{"compound": "PtTe₅", "space_group": "P2/m", "method": "r2SCAN+rVV10", "energy cost of the most favourable interchange of two atoms of different species [eV]": 0.98}
{"compound": "Nb₉VO₂₅", "space_group": "I-4", "method": "r2SCAN meta-GGA", "energy cost of the most favourable interchange of two atoms of different species [eV]": 1.07}